Computed values

## Heusler Co2MnSi, Ca-for-Mn substitution (Ca(Mn)), on 1 of 8 sublattice sites
PBEsol+DMFT results
largest local d moment surviving at long times in the paramagnet: 3.365 Bohr magnetons
max. d-shell μ_inst: 3.557 Bohr magnetons

## NbTaSr2N2O4 (I4)
PBEsol+DMFT results
largest local d moment surviving at long times in the paramagnet: 0.045 Bohr magnetons
max. d-shell μ_inst: 1.457 Bohr magnetons

## IrCo3Si2 (Pmc21)
PBEsol+DMFT results
largest local d moment surviving at long times in the paramagnet: 0.348 Bohr magnetons
max. d-shell μ_inst: 1.420 Bohr magnetons
quasiparticle mass enhancement: 1.510

## In3Ni2Sb (Fmm2)
PBEsol+DMFT results
largest local d moment surviving at long times in the paramagnet: 0.061 Bohr magnetons
max. d-shell μ_inst: 0.967 Bohr magnetons
quasiparticle mass enhancement: 1.182

## Al4Pt2RhRu (110) surface (P4mm), 4.3 Å slab
PBEsol+DMFT results
largest local d moment surviving at long times in the paramagnet: 0.228 Bohr magnetons
max. d-shell μ_inst: 1.432 Bohr magnetons
quasiparticle mass enhancement: 1.120

## In4Rh5Mn (P4/mmm)
PBEsol+DMFT results
largest local d moment surviving at long times in the paramagnet: 4.031 Bohr magnetons
max. d-shell μ_inst: 4.125 Bohr magnetons

## IrMnCrSi (F-43m)
PBEsol+DMFT results
largest local d moment surviving at long times in the paramagnet: 2.708 Bohr magnetons
max. d-shell μ_inst: 3.042 Bohr magnetons

## Ti2Mo (I4/mmm)
PBEsol+DMFT results
largest local d moment surviving at long times in the paramagnet: 0.195 Bohr magnetons
max. d-shell μ_inst: 1.745 Bohr magnetons
quasiparticle mass enhancement: 1.183

## Mo2Hf2C3 (C2/m)
PBEsol+DMFT results
largest local d moment surviving at long times in the paramagnet: 0.119 Bohr magnetons
max. d-shell μ_inst: 1.735 Bohr magnetons
quasiparticle mass enhancement: 1.077

## Fe3Mn3Ge2 (P-6m2), Al-for-Ge substitution (Al(Ge)) (site 1 of 2), on 1 of 6 sublattice sites
PBEsol+DMFT results
largest local d moment surviving at long times in the paramagnet: 2.730 Bohr magnetons
max. d-shell μ_inst: 3.139 Bohr magnetons

## V3BaO8 (P21/m)
PBEsol+DMFT results
largest local d moment surviving at long times in the paramagnet: 0.922 Bohr magnetons
max. d-shell μ_inst: 1.595 Bohr magnetons

## γ-Ni2SiO4
PBEsol+DMFT results
largest local d moment surviving at long times in the paramagnet: 1.876 Bohr magnetons
max. d-shell μ_inst: 1.908 Bohr magnetons

## Nb2Ta5 (I4/mmm)
PBEsol+DMFT results
largest local d moment surviving at long times in the paramagnet: 0.132 Bohr magnetons
max. d-shell μ_inst: 1.740 Bohr magnetons
quasiparticle mass enhancement: 1.035

## CrCo2Ge (Fm-3m)
PBEsol+DMFT results
largest local d moment surviving at long times in the paramagnet: 2.913 Bohr magnetons
max. d-shell μ_inst: 3.278 Bohr magnetons

## Sb2NiCS2 (Cm)
PBEsol+DMFT results
largest local d moment surviving at long times in the paramagnet: 0.205 Bohr magnetons
max. d-shell μ_inst: 1.094 Bohr magnetons
quasiparticle mass enhancement: 1.344

## GaNiFe6N2 (Fm-3m), neutral Ni vacancy (V(Ni)), 40-atom supercell
PBEsol+DMFT results
largest local d moment surviving at long times in the paramagnet: 1.646 Bohr magnetons
max. d-shell μ_inst: 2.286 Bohr magnetons

## orthorhombic VYO3
PBEsol+DMFT results
largest local d moment surviving at long times in the paramagnet: 1.899 Bohr magnetons
max. d-shell μ_inst: 2.127 Bohr magnetons

## YMn2B2 (I4/mmm)
PBEsol+DMFT results
largest local d moment surviving at long times in the paramagnet: 1.109 Bohr magnetons
max. d-shell μ_inst: 2.214 Bohr magnetons

## CrMn2GeN (100) surface (I4/mcm), 10.3 Å slab
PBEsol+DMFT results
largest local d moment surviving at long times in the paramagnet: 3.286 Bohr magnetons
max. d-shell μ_inst: 3.495 Bohr magnetons

## Zr2VCN2 (P3m1)
PBEsol+DMFT results
largest local d moment surviving at long times in the paramagnet: 0.305 Bohr magnetons
max. d-shell μ_inst: 1.803 Bohr magnetons

## Mn2Ge (P63/mmc)
PBEsol+DMFT results
largest local d moment surviving at long times in the paramagnet: 2.653 Bohr magnetons
max. d-shell μ_inst: 3.029 Bohr magnetons

## CsCo2P2 (I4/mmm), (100) surface, 5.5 Å film
PBEsol+DMFT results
largest local d moment surviving at long times in the paramagnet: 0.339 Bohr magnetons
max. d-shell μ_inst: 1.424 Bohr magnetons
quasiparticle mass enhancement: 1.426

## Al3MnBa (Pm-3m)
PBEsol+DMFT results
largest local d moment surviving at long times in the paramagnet: 0.334 Bohr magnetons
max. d-shell μ_inst: 1.940 Bohr magnetons
quasiparticle mass enhancement: 1.244

## VHf3C4 (Pm-3m), neutral vanadium vacancy (Vac(V)), 32-atom supercell
PBEsol+DMFT results
largest local d moment surviving at long times in the paramagnet: 0.084 Bohr magnetons
max. d-shell μ_inst: 1.686 Bohr magnetons